Computed values

h-BN (P63/mmc), Al on B's site next to Al on B's site, at the measured lattice, charge +1, spin 1/2, about C2 symmetry, nucleus: B with 3 N at 1.43 to 1.47 Å, 3.89 Å from the atom with the most spin, mean of 2 alike by r2SCAN on HSE06 geometries (remark: in a test radical the isotropic part was over 25% off the all-electron value) -> isotropic ¹¹B hyperfine coupling constant 1.37 MHz, b(¹¹B) (A∥ = a + 2b) 1.60 MHz